## TaPtSi [Pnma], (112) surface
DFT (r2SCAN) results
surface energy: 1.92 J/m2

## AlZn₂AgTe₄ [I-42m], (001) surface
DFT (r2SCAN) results
surface energy: 0.36 J/m2

## Al₃OsLu₂ [P6₃/mmc], (20-21) surface
DFT (r2SCAN) results
surface energy: 1.77 J/m2

## Sc₂Y₂CsGeS₄ [R-3m], (0001) surface
DFT (r2SCAN) results
surface energy: 0.35 J/m2

## AlLuCaO₄ [Pnma], (100) surface
DFT (r2SCAN) results
surface energy: 0.95 J/m2

## CaSrBaLi₄Si₂N₆ [P1], (1-10) surface
DFT (r2SCAN) results
surface energy: 0.86 J/m2

## MgLi₈ [I4/mmm], (301) surface
DFT (r2SCAN) results
surface energy: 0.54 J/m2

## Sc₂Ca₂O₅ [R-3m], (0001) surface
r2SCAN+rVV10 results
surface energy: 0.86 J/m2

## tantalum(V) oxide (Ta₂O₅) [C2/c], (101) surface
DFT (r2SCAN) results
surface energy: 0.87 J/m2

## Al5Sb3Te3 [I212121], (110) surface
r2SCAN+rVV10 results
remark: may be polar
surface energy: 0.55 J/m2

## Cd₃Cs₂S₄ [Ibam], (011) surface
r2SCAN+rVV10 results
surface energy: 0.47 J/m2

## IrMgB [P6₂22], (10-10) surface
DFT (r2SCAN) results
surface energy: 1.61 J/m2

## BiBaTlTeO₆ [P4/nmm], (112) surface
r2SCAN+rVV10 results
surface energy: 0.84 J/m2

## cadmium pyrotantalate (Cd₂Ta₂O₇) [Fd-3m], (111) surface
r2SCAN+U results
surface energy: 1.43 J/m2

## ZnCN2 [I-4m2], (112) surface
DFT (r2SCAN) results
surface energy: 0.66 J/m2

## AlScMgCa₂SiS₈ [P2₁/m], (110) surface
DFT (r2SCAN) results
surface energy: 0.71 J/m2

## digallium trisulfide (Ga₂S₃) [C222₁], (111) surface
DFT (r2SCAN) results
surface energy: 0.41 J/m2

## Ti₂MgO₄ [Cmcm], (130) surface
DFT-PBEsol results
surface energy: 1.21 J/m2

## Pt₅SrGe₂ [Immm], (110) surface
DFT (r2SCAN) results
surface energy: 1.02 J/m2

## Bi₃Pt₃Ba₈ [R3], (01-12) surface
r2SCAN+rVV10 results
surface energy: 0.56 J/m2

## actinium oxychloride (AcOCl) [P4/nmm], (001) surface
DFT (r2SCAN) results
surface energy: 0.25 J/m2

## Ru₈ThNd₇O₂₄ [Pm], (010) surface
DFT (r2SCAN) results
surface energy: 1.60 J/m2

## strontium hafnium oxide (SrHfO₃) [Pnma], (121) surface
r2SCAN+rVV10 results
surface energy: 1.64 J/m2

## AuCs₂ [P-3m1], (01-13) surface
r2SCAN+rVV10 results
surface energy: 0.14 J/m2

## La₅ON₄ [I4/m], (001) surface
r2SCAN+rVV10 results
surface energy: 0.89 J/m2

## Ti4N5 [I4/m], (001) surface
DFT-PBEsol results
surface energy: 1.28 J/m2

## BiTaO4 [P-1], (1-10) surface
DFT (r2SCAN) results
surface energy: 0.79 J/m2

## InTa₃₆Si₁₇C₁₈ [P-6m2], (10-11) surface
DFT (r2SCAN) results
surface energy: 2.35 J/m2

## Ag₉Mg₅ [Cm], (114) surface
DFT (r2SCAN) results
surface energy: 0.92 J/m2

## FePd2Au2 [I4/mmm], (001) surface
DFT (r2SCAN) results
surface energy: 1.01 J/m2

## ThAl2 [I41/amd], (105) surface
DFT (r2SCAN) results
surface energy: 1.47 J/m2

## Cs7Zn12InSe16 [P1], (001) surface
r2SCAN+rVV10 results
surface energy: 0.41 J/m2